Crystal & Method & Remark & Valence band offset Ev(GeH) − Ev(PbI2) [eV] \\
\hline
PbI2 on GeH & r2SCAN+rVV10 with HSE06 band edges & this method failed a lab check: barrier for holes & 1.67 \\